We ran DD-RSH-CAM on La on Ti's site in anatase TiO2 (I41/amd) (remark: a further charge may be stable; this method missed its lab check) and found that its highest stable defect charge state is 3 e and its lowest stable charge state is -1 e.
We ran HSE06 on a La substitutional on Si in zinc-blende Ge0.5Si0.5 (remark: not checked against measurements) and found that its highest stable defect charge state is 1 e and its lowest stable charge state is -1 e.
We ran HSE06 on a Ni substitutional on Si in 4H-SiC (P63mc, No. 186) (at the 2b Wyckoff position with 4 C nearest neighbours, average distance 1.89 Å) (remark: this method missed its lab check) and found that its highest stable defect charge state is 1 e and its lowest stable charge state is -2 e.
We ran DD-RSH-CAM on a Ge substitutional on Zr in orthorhombic ZrO2 (Pca21, No. 29) (remark: the carriers may be the host's own; a charge may not be stable; a further charge may be stable) and found that its highest stable defect charge state is 2 e.